When a Ga atom (bonded to 5 O; 3.73 Å from the defect) at interstitial H (charge +1; as a hydroxyl; nearest metals Ga at 2.4 Å, Ga at 2.5 Å, Ga at 2.5 Å, Ga at 2.6 Å and Zn at 2.8 Å) in InGaZnO$_4$ (amorphous, low density, 5.24 g/cm³) is calculated with r2SCAN (remark: such values missed their lab check; a learned potential made the glass), the ⁷¹Ga C_Q is -21.0 MHz and the asymmetry parameter of the nuclear quadrupole interaction is 0.48.